DFT results

Cs2CaCdF6 (Fm-3m, no. 225) by r2SCAN, at 300 K with vibrations → vibrationally corrected r²SCAN volume at 300 K 18.49 Å³/atom